At the optB88-vdW//rev-vdW-DF2 level, CH3CHCH2N(CH3)CH3(ads) → CH3N(CH3)CH2CHCH2(ads) + H(ads) on NiSi(111) with mixed Ni/Si termination (remark: the same calculation in rev-vdW-DF2 missed its lab check) shows a forward barrier E_a,fwd, referenced to the adsorbed reactant of 1.72 eV.

At the r2SCAN+rVV10 with HSE06 band edges level, C on Te's site in ZnTe in F-43m (remark: a further charge may be stable) shows a highest stable charge state of 0.00 e and a minimum stable charge q_min of -2 e.

At the transition-state theory on optB88-vdW//r2SCAN+rVV10 level, the reaction MoO2Cl2 → MoO2Cl* + Cl* at a full inhibitor layer of bis(dimethylamino)dimethylsilane (bound by SiMe2(NMe2)2 → SiC4H12N* + C2H6N*; 1.3 per nm²) on clean W(110) (lateral cell area 1.48 nm², under 10 Pa of gas) (remark: not checked against measurements; an upper limit; with estimated vibrations) shows a log10 of the fraction of impinging molecules that react at 400 °C of 0.0.

According to r2SCAN+rVV10, an inhibitor layer of butanoic acid (bound by nPrCOOH → C4H7O2* + ½ H2) on bare TiN(100) (1.78 nm² cell, 0.6 molecules per nm²) (remark: its electronic state is in doubt) has a work function of 2.82 eV.